Compound, Case, Method, Remark, Initial-state O 1s binding energy relative to the average for oxygen in the defect-free film [eV], Initial-state ΔBE(O 1s) vs. the same atom without the defect [eV]
reduced-density amorphous InGaZnO₄ (ρ = 5.24 g cm⁻³), "O atom (bonded to 1 In, 1 Ga and 2 Zn; 2.55 Å from the defect) at an O vacancy (charge 0; the missing O was bonded to 1 In, 1 Ga and 2 Zn; nearest metals Ga at 1.5 Å, In at 1.9 Å, Zn at 2.4 Å, Zn at 2.5 Å and Zn at 3.6 Å)", r²SCAN, not checked against measurements; a learned potential made the glass; with the core hole its sign may differ, 0.44, 0.22